Q: What does r2SCAN give for an O atom (bonded to 1 In and 2 Ga; 1.71 Å from the defect) at interstitial H (charge +1; as a hydroxyl; nearest metals Zn at 2.4 Å, Zn at 2.4 Å, In at 2.5 Å, Ga at 2.6 Å and Ga at 2.9 Å) in amorphous InGaZnO4 quenched at 3 K/ps (remark: such values missed their lab check; a learned potential made the glass; includes a lasting rearrangement of the glass)?
A: The ¹⁷O quadrupole coupling constant (C_Q) is 4.21 MHz and the ηQ is 0.88.

Task: estimate the transition-state theory on r2SCAN+rVV10 result for the reaction Si2H6 → SiH2(SiH3)* + H* (opening one of the surface's Si-Si bonds) on Si(110):H with one Si–H bond per top-layer atom (1.25 nm² cell, gas at 10 Pa) (remark: this method missed its lab check on sticking probabilities; the product can fall back, so it assumes a further step that takes 1 s; with estimated vibrations).
Answer: log₁₀ of the net reaction rate per surface site (s⁻¹) at 150 °C, side reactions ignored -26.2, log₁₀ of the net reaction rate per surface site (s⁻¹) at 250 °C, side reactions ignored -21.1, log₁₀ of the net reaction rate per surface site (s⁻¹) at 350 °C, side reactions ignored -19.0 and log₁₀ of the net reaction rate per surface site (s⁻¹) at 450 °C, side reactions ignored -18.0

Q: What does PBEsol give for Mo/Cu(110) (single adatom, 1.5% biaxial compression) (remark: the same calculation in r2SCAN+rVV10 missed its lab check on metal adatoms; the adatom is metastable, as it's lower once it enters or rearranges the surface; functionals disagree on its spin)?
A: The energy of adsorption from the free atom (negative for stable adsorption) is -3.663 eV.

Q: What does r2SCAN ΔSCF on r2SCAN+rVV10 geometries give for an N atom (in a molecule with no bond to the surface; bonded to 2 N) of intact adsorbed benzotriazole on amorphous SiO2 with a surface Si-CH3 density of 4.1 nm⁻² (coverage 0.69 per nm²) (remark: not checked against measurements; one small patch, and a learned potential made the glass)?
A: The core-level N 1s binding-energy shift (relative to N bonded to 2 N in gaseous benzotriazole) is -1.27 eV, the initial-state part of the N 1s shift (relative to N bonded to 2 N in gaseous benzotriazole) is -0.37 eV and the final-state (screening) part of the N 1s shift (relative to N bonded to 2 N in gaseous benzotriazole) is -0.90 eV.

Task: estimate the r2SCAN ΔSCF on r2SCAN+rVV10 geometries result for an O atom (in MoO2; bonded to Mo, and to 2 Mo of the surface) of the adsorbed product of the step MoO2Cl* → MoO2* + Cl* (earlier: MoO2Cl2 dissociates at its bond to Cl) on bare Mo(110) surface (coverage 0.89 per nm²) (remark: its lab check passed, but had no case like this; the product may have lower forms).
Answer: O 1s core-level binding energy relative to EF (calibrated against one experimental peak) 530.21 eV

Task: estimate the transition-state theory on HSE06-D3(BJ)//r2SCAN+rVV10 result for dimethylbis(methylcyclopentadienyl)hafnium adsorbed on a full inhibitor layer of aniline (bound by aniline + OH* → C6H6N* + H2O; 4.2 per nm²), less one molecule per cell, on a-HfO2 (6.7 OH/nm²) (1.19 nm² cell, gas at 10 Pa) (remark: not checked against measurements; one patch of a glass that a learned potential made; with estimated vibrations).
Answer: log10 of the equilibrium fractional coverage by the intact molecule at 250 °C, ignoring reactions -6.7

Task: estimate the PBEsol ΔSCF on r2SCAN+rVV10 geometries result for a Cl atom (bonded to Al) of intact adsorbed AlCl3 on bare Ru(0001) surface (coverage 0.99 per nm²) (remark: not checked against measurements; at best metastable, as a reacted form is lower).
Answer: Cl 2p3/2 BE shift (after adding the work function of the surface without adsorbates, reference: Cl attached to Al in AlCl3 vapor) -3.07 eV

Q: What does r2SCAN ΔSCF on r2SCAN+rVV10 geometries give for a C atom (in C2H4O; bonded to 3 H and C) of reacted MeCHO (inserted into a surface Si-N bond) on NH2/NH-terminated a-Si3N4 (4.3 NH2 nm⁻², 4.3 NH nm⁻²) (coverage 0.86 per nm²) (remark: not checked against measurements; one small patch, and a learned potential made the glass; the surface is metastable, as it has a lower form; other products may be lower)?
A: The core-level C 1s binding-energy shift (relative to C bonded to 3 H and C in gaseous MeCHO) is -2.25 eV, the initial-state part of the C 1s shift (relative to C bonded to 3 H and C in gaseous MeCHO) is -1.02 eV and the final-state (screening) part of the C 1s shift (relative to C bonded to 3 H and C in gaseous MeCHO) is -1.23 eV.